DFT results

When the reaction Mo-[C3H7Si]* + MoCl5 → Mo-MoCl4* + [C3H7Si]Cl at a full inhibitor layer of trichloro(propyl)silane (bound by Si(nPr)Cl3 → SiC3H7* + 3 Cl*; 2.0 per nm²) on bare Mo(110) surface (supercell area 1.54 nm², p_gas = 10 Pa) is calculated with transition-state theory on r2SCAN+rVV10 (remark: not checked against measurements; a higher saddle may lie on the way; from a constrained structure, not a true saddle; other bonds change too; with estimated vibrations), the log10 of the reverse rate constant in s⁻¹ (400 °C) is 6.0.
When CHCHCH(a) → C2H2(a) + CH(a), IrAl(110), Al/Ir termination is calculated with RPBE//rev-vdW-DF2 (remark: not checked against measurements), the reaction energy (each species adsorbed separately) is 0.33 eV.
We ran rev-vdW-DF2 on atomic fluorine on the Si-terminated (011) face of IrSi (axes b < a < c) (periodic surface cell of 1.57 square nanometres) (remark: not checked against measurements; the surface itself rearranges) and found that its mean formation energy per adsorbate (5.7 per nm², against F2(g)) is -4.11 eV and its mean formation energy per adsorbate (6.4 per nm², against F2(g)) is -4.00 eV.
We ran r2SCAN+rVV10 on Ca-Nb co-doped wurtzite GaN with 4.17% Ca and 2.08% Nb on the cation sites (fully relaxed, single Ga45Ca2NbN48 SQS) and found that its density is 5.945 g/cm³, its effective polar phonon frequency (perpendicular to c) is 540 cm-1 and its effective polar phonon frequency (along c) is 513 cm-1.
We ran PBE0-D3(BJ)//ωB97X-D3(BJ) on the gas-phase ion-pair formation e⁻ + Nb(NtBu)Cl → NbCl⁻ + NtBu⁺ (rearranged) + e⁻ (remark: not checked against measurements; a ground state's spin is unsure) and found that its thermochemical threshold energy at 0 K is 10.09 eV.
When Au(i) in monoclinic hafnium oxide (space group P21/c) (spin state with total moment 1 μB for defect charge +2 and 0 μB for defect charge +1) is calculated with r2SCAN meta-GGA (remark: one charge is never the lowest (negative U); such energies were too low in their lab check), the vertical emission energy if radiative (electron capture at charge +2) is 1.53 eV.
We ran rev-vdW-DF2//r2SCAN+rVV10 on the reaction C4H9S* + H2 → BuSH + H* at a full inhibitor layer of butanethiol (bound by BuSH + OH* → C4H9S* + H2O; 5.6 per nm²) on Cu2O(100) with a bridging OH density of 5.6 nm⁻², as a model of the native oxide on Cu (1.43 nm² periodic slab model) (remark: r2SCAN+rVV10 missed its lab check on layers' densities and losses) and found that its reaction energy (from the separated reactants to the adsorbed products) is 1.21 eV, its reaction energy (from the separated reactants to the separated products) is 1.38 eV and its desorption energy of the gaseous product is 0.17 eV.
We ran HISS on a vacancy of C next to a vacancy of Si in 4H-SiC (space group P63mc) (on the hexagonal site of C and the quasi-cubic site of Si, net spin 0 μB at charge -2 and 1 μB at charge -3) (remark: such values missed their lab check) and found that its relaxation energy (charge -2, from the geometry of charge -3) is 0.56 eV, its Huang Rhys factor (charge -2, from the geometry of charge -3) is 13, its effective phonon energy (charge -2, along the -2/-3 configuration coordinate) is 38 meV, its relaxation energy (charge -3, from the geometry of charge -2) is 0.55 eV, its Huang Rhys factor (charge -3, from the geometry of charge -2) is 12 and its effective phonon energy (charge -3, along the -2/-3 configuration coordinate) is 39 meV.
We ran PBEsol ΔSCF on r2SCAN+rVV10 geometries on an O atom (in Cl2HOTi; bonded to H and Ti, and to Ti of the surface) of the adsorbed product of the step O-TiCl3* + H2O → O-TiCl2(OH)* + HCl (earlier: TiCl4 binds at O-H and loses Cl as HCl) on hydroxylated anatase TiO2(001) at a terminal OH coverage of 4.7 nm⁻² (coverage 0.78 × 10¹⁴ cm⁻²) (remark: its lab check passed, but had no case like this; the real surface's full reconstruction is left out; the product may have lower forms) and found that its core-level O 1s binding energy (from the vacuum level of the adsorbate-free surface, calibrated to one measured line) is 537.54 eV and its core-level O 1s binding-energy shift (relative to the substrate's own line) is 1.85 eV.
We ran r2SCAN meta-GGA on polar orthorhombic (Pca21) HfO2 with Be on 3.12% of the cation sites and compensating vacancies on 1.56% of the O sites (zero stress, single Hf31BeO63 SQS, single domain, axis 1 ∥ long axis, axis 3 ∥ P (fluorite reference)) (remark: not checked against measurements) and found that its piezoelectric constant e33 is -1.56 C/m², its piezoelectric constant e31 is -1.82 C/m², its piezoelectric constant e32 is -1.50 C/m², its piezoelectric constant e15 is -0.24 C/m² and its piezoelectric constant e24 is 0.54 C/m².
We ran PBEsol on HSE06 geometries on the Pt(Si)–As(Si) pair in silicon-I (charge -1, spin 1, about C3v symmetry, nucleus: Si with 1 Pt at 2.31 Å and 3 Si at 2.33 to 2.36 Å, 2.31 Å from the atom with the most spin, mean of 3 alike) (remark: the ground state is unsure; sensitive to the k-mesh) and found that its net spin on the atom (in its Voronoi cell) is 0.127 electrons.
We ran harmonic transition-state theory on optB88-vdW//rev-vdW-DF2 on WO2Cl2* + Al* -> WO2Cl* + AlCl* on W (110) (remark: the same calculation in rev-vdW-DF2 missed its lab check on barriers; the barrier may be too low, as DFT didn't follow the whole path) and found that its log10 of the backward rate constant in s⁻¹ (300 °C, per site at unit coverages) is 5.3.
We ran HSE06 hybrid DFT on the in-layer Cr interstitial defect in free-standing ML 2H-WSe2 (remark: the same atoms are lower as another defect; such values missed their lab check) and found that its transition level above valence band (0/-1) is 1.75 eV, its transition level below conduction band (0/-1) is 0.33 eV and its transition level relative to the vacuum level (0/-1) is -3.72 eV.
We ran transition-state theory with Eckart tunneling on r2SCAN-D4//ωB97X-D3(BJ) on the homogeneous gas reaction SiBr4 + H → SiBr3 + HBr (abstraction by H) and found that its log10 of the rate constant in cm³ molecule⁻¹ s⁻¹ (100 °C, high-pressure limit) is -12.1, its log10 of the rate constant in cm³ molecule⁻¹ s⁻¹ (200 °C, high-pressure limit) is -11.6, its log10 of the rate constant in cm³ molecule⁻¹ s⁻¹ (300 °C, high-pressure limit) is -11.3 and its log10 of the rate constant in cm³ molecule⁻¹ s⁻¹ (400 °C, high-pressure limit) is -11.0.
When the gas-phase dissociative electron attachment e⁻ + Ga(Me-amd) → Ga + Me-amd⁻ (Me-amd: N,N'-dimethylacetamidinato) is calculated with ωB97M-V//ωB97X-D3(BJ) (remark: not checked against measurements), the thermochemical threshold energy at 0 K is 1.93 eV.
We ran r2SCAN+rVV10 on rescaled rev-vdW-DF2 geometries on W in place of one Si atom in the top plane of the Co/Si-terminated CoSi(100) surface (remark: the same calculation in rev-vdW-DF2 missed its lab check on pure metals; the slab may have a lower magnetic state) and found that its segregation energy (from the like site 4.4 Å deep, negative if this site is favored) is 0.05 eV.